Calculated properties

* Ga2AlVO6 (C2/c): r2SCAN+U electrons per atom (filled shells, Ga 4s) 0.5, band centre from the valence band top (filled shells, Ga 4s) -7.43 eV, electrons per atom (filled shells, Ga 4p) 0.8, band centre from the valence band top (filled shells, Ga 4p) -5.30 eV, electrons per atom (filled shells, Al 3p) 0.6, band centre from the valence band top (filled shells, Al 3p) -5.48 eV
* SrMgSb2 (#139): r2SCAN+rVV10 permittivity at 633 nm (ε1) 5.4, permittivity at 633 nm (ε2) 2.7
* Ti3P2 (Pnma): r²SCAN states at the Fermi level per eV per atom of its element (Ti 3d) 0.76, states at the Fermi level per eV per atom of its element (P 3p) 0.058
* Li2PbThSe4 (#10): HSE06 calculated least direct gap 2.05 eV, calculated band gap with spin-orbit coupling 1.71 eV, calculated least direct gap with spin-orbit coupling 2.02 eV
* C13H13NO2 (#4): r2SCAN+rVV10 energy above hull 205 meV/atom, cohesive energy 5.00 eV/atom, density 1.36 g/cm³
* HfTiRhIr (#216): r²SCAN absorption of a small sphere in water (400 to 700 nm) 14 μm²/μm³, absorption of a small sphere in water (700 to 1350 nm) 7.5 μm²/μm³
* half-Heusler MgPtSb, 121Sb Mössbauer parameters: r²SCAN isomer shift against InSb (Sb) 1.19 mm/s, quadrupole coupling (Sb) 0.00 mm/s
* Ba4Te3S (#47): r2SCAN+rVV10 formation energy -2.16 eV per atom